Computed values

Task: estimate the r2SCAN+U result for Rb₃KFe₂O₈ (P3̄m1).
Answer: nearest neighbours (Fe–O) 1.62 Å, nearest neighbours (K–O) 2.59 Å and nearest neighbours (Rb–O) 2.74 Å

Q: What does r2SCAN+U give for NiFeGaO₄ (Imma)?
A: The nearest neighbours (Fe–O) is 1.88 Å, the nearest neighbours (Ga–O) is 1.97 Å and the nearest neighbours (Ni–O) is 2.04 Å.

Q: What does r²SCAN give for BaZr(AsO₄)₂ (P3̄)?
A: The nearest neighbours (As–O) is 1.65 Å, the nearest neighbours (Zr–O) is 2.08 Å and the nearest neighbours (Ba–O) is 3.01 Å.

Task: estimate the r²SCAN result for Ba₃Au₅ (Cmcm).
Answer: nearest neighbours (Au–Au) 2.79 Å and nearest neighbours (Ba–Au) 3.37 Å

Task: estimate the r2SCAN+U result for Ba4SrFe5O15 (P4/mmm).
Answer: nearest neighbours (Fe–O) 1.90 Å, nearest neighbours (Sr–O) 2.70 Å and nearest neighbours (Ba–O) 2.79 Å

Q: What does r²SCAN give for Pd₈Zn₂In (C2/m)?
A: The nearest neighbours (Pd–Zn) is 2.59 Å and the nearest neighbours (Pd–In) is 2.69 Å.

Task: estimate the r²SCAN result for Ba₂Pd₆InP (R3̄m).
Answer: nearest neighbours (Pd–P) 2.34 Å, nearest neighbours (Pd–In) 2.67 Å and nearest neighbours (Ba–Pd) 3.38 Å

Q: What does r2SCAN+rVV10 give for BaY2Se3 (P-3m1)?
A: The nearest neighbours (Y–Se) is 2.89 Å and the nearest neighbours (Ba–Se) is 3.22 Å.

Task: estimate the r²SCAN result for Sc₂MgZr (P4mm).
Answer: nearest neighbours (Sc–Zr) 3.14 Å, nearest neighbours (Mg–Zr) 3.19 Å and nearest neighbours (Sc–Mg) 3.21 Å

Q: What does r²SCAN give for YNbSi (I4/mmm)?
A: The nearest neighbours (Nb–Si) is 2.76 Å and the nearest neighbours (Y–Si) is 2.94 Å.

Q: What does r2SCAN+rVV10 give for Cs3BaCa2Cl9 (P-3m1)?
A: The nearest neighbours (Ca–Cl) is 2.67 Å, the nearest neighbours (Ba–Cl) is 2.96 Å and the nearest neighbours (Cs–Cl) is 3.78 Å.

Task: estimate the r²SCAN result for Ca₃Ga₃Al₂ (Cmcm).
Answer: nearest neighbours (Ga–Al) 2.63 Å and nearest neighbours (Ca–Ga) 3.14 Å